Calculated properties

Within harmonic transition-state theory on rev-vdW-DF2, MoCl$_5$* dissociation to MoCl$_4$* + Cl* on Si/Mo(110) with 10.7 Si atoms/nm² (lateral cell area: 1.12 nm²) (remark: this method missed its lab check on clean surfaces' barriers; no saddle, as the path falls straight to the products; may be too fast, as any rise to the separated fragments isn't counted) is found to have a log10 of the reaction probability per gas-surface collision at 300 °C of 0.0.

Within harmonic transition-state theory on r2SCAN+rVV10//rev-vdW-DF2, the reaction Cu(dmap)2* → Cu(dmap)* + dmap* on Al-terminated θ-CuAl2(001) precovered with 1.6 dmap per nm² (1.83 nm² cell, dmap: 1-dimethylamino-2-propoxide) (remark: the same calculation in rev-vdW-DF2 missed its lab check on clean surfaces' barriers; the surface itself rearranges; the layer rearranges into a higher form than its reference, and a lower one may exist; the barrier may be far too high, as the top wasn't joined to the reactant; no saddle, as the path falls straight to the products; may be too fast, as any rise to the separated fragments isn't counted) is found to have a log10 of the reactive sticking probability at 300 °C, assuming no blocking by the layer of 0.0.

the N$_2$H$_4$* → 2 NH$_2$* step on Rh(111) bearing an adlayer of 2.0 CH$_2$CHCH$_2$/nm² (lateral cell area: 1.01 nm²) was studied in harmonic transition-state theory on RPBE//rev-vdW-DF2 (remark: any barrier to entering the layer is left out), where its log10 of the reactive sticking probability at 300 °C, assuming no blocking by the layer equals -4.3.

the reaction Ru(PhEt)(chd)* → Ru(cyclo[C(CHCH3)CHCHCHCHCH])(chd)* + H* on Ru(0001) precovered with 1.3 PhEt per nm² (1.59 nm² cell, PhEt: ethylbenzene, chd: 1,3-cyclohexadiene) was studied in harmonic transition-state theory on rev-vdW-DF2 (remark: this method missed its lab check on clean surfaces' barriers; any barrier to entering the layer is left out; may be too fast, as any rise to the separated fragments isn't counted), where its log10 of the reactive sticking probability at 300 °C, assuming no blocking by the layer equals 0.0.

the reaction N2H4* → 2 NH2* on Ir(111) precovered with 1.2 (MeCp) per nm² (lateral cell area: 1.61 nm²) was studied in harmonic transition-state theory on rev-vdW-DF2 (remark: this method missed its lab check on clean surfaces' barriers; any barrier to entering the layer is left out), where its log10 of the reactive sticking probability at 300 °C, assuming no blocking by the layer equals 0.0.

Within harmonic transition-state theory on r2SCAN+rVV10//rev-vdW-DF2, SiH$_3$CH$_3$(a) → SiH$_2$CH$_3$(a) + H(a) on Si-terminated t-MoSi$_2$(112) predosed to a coverage of 14.5 F atoms/nm² (lateral cell area: 1.24 nm²) (remark: the same calculation in rev-vdW-DF2 missed its lab check on clean surfaces' barriers; the layer has a lower arrangement that the search missed; the surface itself rearranges; the layer rearranges into a higher form than its reference, and a lower one may exist; may include a further rebuilding of the surface) is found to have a log10 of the reactive sticking probability at 300 °C, assuming no blocking by the layer of -8.0.

Within harmonic transition-state theory on optB88-vdW//rev-vdW-DF2, the ligand dissociation step Al[MeC(NiPr)2]I2* → AlI$_2$* + MeC(NiPr)2* on the Al/Co-terminated (110) facet of CoAl (iPr-amd: N,N'-diisopropylacetamidinate) (remark: the same calculation in rev-vdW-DF2 missed its lab check on barriers; only an estimate, as no saddle converged; further bonds break past the saddle) is found to have a log10 of the reaction probability per gas-surface collision at 300 °C of -8.4.